Formula & Symmetry & Functional & Electron band mass [mₑ] \\
\hline
LaTaO4 & Cmc21 & DFT (r2SCAN) & 1.64 \\